First-principles data

We ran r2SCAN on orthorhombic FeNiPt2 (Cmmm, no. 65) and found that its magnetisation is 1.08 T and its spin polarisation at Fermi level is -63 %.